{"formula": "wurtzite AlN", "sg": "P63mc", "case": "Si on Al's site next to a vacancy of N, charge -3, spin 1/2, about Cs symmetry, nucleus: Al with 4 N at 1.81 to 1.93 Å, 3.24 Å from the atom with the most spin, mean of 2 alike", "xc": "PBEsol on HSE06 geometries", "remark": "the isotropic part lacks core polarization", "²⁷Al Fermi contact coupling A_iso [MHz]": -4.02, "²⁷Al dipolar hyperfine coupling b (A∥ = a_iso + 2b) [MHz]": 0.25}